DFT results

formula, case, method, remark, Mo-F distance at the transition state (a bond that the reaction forms) [Å], "Mo-F distance at the transition state (a bond that the reaction breaks, shorter of two) [Å]", "Mo-F distance at the transition state (a bond that the reaction breaks, longer of two) [Å]", lower bound on the transition state's imaginary frequency [cm-1]
Mo(110) with 3.6 F/nm² on the terrace, "etch step *MoOF3 + *F → MoOF4(g) (the Mo is an adatom, and takes F from the terrace), 1.12 nm² supercell", r2SCAN+rVV10, other bonds change too; the saddle may be that of another motion, 1.88, 3.63, 4.99, 35